At the DD-r2SCAN level, Li on Hf's site in monoclinic HfO2 (P21/c) (net spin 3 μB at charge +2 and 2 μB at charge +1) (remark: the same atoms are lower as another defect; the spin is unsure; from an extrapolated curve; such values missed their lab check) shows an energy released on relaxing charge state +2 from the equilibrium geometry of charge state +1 to its own of 1.09 eV and a S (q = +2, from the q = +1 geometry) of 34. At the HSE06 hybrid DFT level, a substitutional Os impurity at the Si site in β-silicon nitride (net spin 1 μB at charge -1 and 0 μB at charge -2, in a metastable form at charge -2) (remark: one charge is never the lowest (negative U); a lower electronic state was found; such values missed their lab check) shows an energy released on relaxing charge state -1 from the equilibrium geometry of charge state -2 to its own of 0.79 eV, a S (q = -1, from the q = -2 geometry) of 21, an effective mode energy in charge state -1, one-dimensional -1/-2 configuration coordinate of 30 meV, an energy released on relaxing charge state -2 from the equilibrium geometry of charge state -1 to its own of 0.74 eV, a S (q = -2, from the q = -1 geometry) of 20 and an effective mode energy in charge state -2, one-dimensional -1/-2 configuration coordinate of 30 meV.